Simulation summary

| crystal | space group | method | E_form [eV per atom] |
|---|---|---|---|
| ThCrSe3 | Cmcm | SevenNet-l3i5 (machine-learned potential) | -1.18 |